Calculations on the gas-phase dissociative electron attachment e⁻ + RhCp(C2Me2) → RhCp⁻ + MeC≡CMe (C2Me2: 2-butyne) with r²SCAN-D4//ωB97X-D3(BJ) (remark: not checked against measurements) yield a thermochemical threshold energy at 0 K of 2.11 eV.

With r²SCAN-D4//ωB97X-D3(BJ), we obtain for the gas-phase dissociative ionization e⁻ + acnac → CH3NCCHC(O)CH3 + CH3⁺ + 2 e⁻ (parent molecule: the neutral radical of the 4-methylamino-3-penten-2-onato ligand) (remark: not checked against measurements) a thermochemical threshold energy at 0 K of 11.67 eV.

Calculations on the gas-phase dissociative ionization e⁻ + PCl2(OtBu) → PCl2⁺ + OtBu + 2 e⁻ with B2GP-PLYP-D3(BJ)//ωB97X-D3(BJ) (remark: not checked against measurements) yield a thermochemical threshold energy at 0 K of 12.31 eV.

Calculations on the gas-phase dissociative electron attachment e⁻ + AsCl2(NEtMe) → AsCl(NEtMe)⁻ + Cl with r²SCAN-D4//ωB97X-D3(BJ) (remark: not checked against measurements) yield a thermochemical threshold energy at 0 K of 2.01 eV.

With PBE0-D3(BJ)//ωB97X-D3(BJ), we obtain for Rh(PF3)2⁺ formation from gas-phase RhCl(PF3)2 (e⁻ + RhCl(PF3)2 → Rh(PF3)2⁺ + Cl + 2e⁻) (remark: not checked against measurements) a thermochemical threshold energy at 0 K of 11.17 eV.

Calculations on the gas-phase dissociative ionization e⁻ + WCl5(NHMe) → WCl4(NHMe) + Cl⁺ + 2 e⁻ with PBE0-D3(BJ)//ωB97X-D3(BJ) (remark: not checked against measurements) yield a thermochemical threshold energy at 0 K of 15.04 eV.

With B2GP-PLYP-D3(BJ)//ωB97X-D3(BJ), we obtain for the gas-phase dissociative ionization e⁻ + tBu → CMe2 + CH3⁺ + 2 e⁻ (parent molecule: tert-butyl radical) (remark: not checked against measurements; a ground state's spin is unsure) a thermochemical threshold energy at 0 K of 13.81 eV.

Calculations on the electron-attachment-induced cleavage of vapor-phase TeO2(OH)2 into neutral TeO(OH)2 and the atomic oxygen anion with CCSD(T)//ωB97X-D3(BJ) (remark: not checked against measurements) yield a thermochemical threshold energy at 0 K of 0.88 eV.